Calculated properties

r2SCAN gives a (001) surface slab of AuY5Te4 (approximately 9 Å thick, indexed in the ordered unit cell, with Sc on the outermost Y sites) an electron work function of 3.34 eV.

evGW0@r²SCAN predicts that the point defect V_{Fe}⁰ in cubic FeTl2LiF6 (Fm-3m, no. 225) (simulation box of 40 atoms) has a calculated widest gap in the density of states around E_F of 2.582 eV and a calculated energy gap between occupied and unoccupied states of 2.582 eV.